Calculated properties

crystal  symmetry  method  remark  mixing energy relative to TaC and TiC in the Fm-3m structure [meV/atom]
cubic TiTa<sub>3</sub>C<sub>4</sub>  Pm-3m  PBEsol  doubtful  -55.78
cubic Ti<sub>3</sub>TaC<sub>4</sub>  Pm-3m  PBE  doubtful  -55.91